crystal, system, theory, remark, transition level above valence band of 4H-SiC (+2/+1) [eV], transition level above valence band of 4H-SiC (+1/0) [eV]
Si on C's site near the interface of nitrided SiO2 on 4H-SiC(11-20), "2.1 Å into the 4H-SiC from interface 2, at a site bonded to 4 Si", TASK, one site in one model; one charge is only metastable; the same calculation in HSE06 missed its lab check, -0.75, -0.07